compound & symmetry & case & method & result \\
\hline
C49 TiSi2 & Cmcm & (001) surface, 3.6 Å film & PW91 & DOS near EF (about ±0.2 eV) 0.712 states/eV per atom \\
CsRb3 & Fm-3m & Ba incorporated on the Cs sublattice, 1 in 8 & r2SCAN & DOS near EF (about ±0.4 eV) 0.954 states/eV per atom \\
Al3PAs2 & P3m1 & (11-20) surface plane, 8.0 Å film & PBE0@PBE & conduction band minimum below the vacuum level 3.7 eV \\
chalcopyrite CuAlSe2 & - & (110) surface plane, 10.0 Å film & PET-OMAD-S (machine-learned potential) & specific surface energy 0.4 J/m2 \\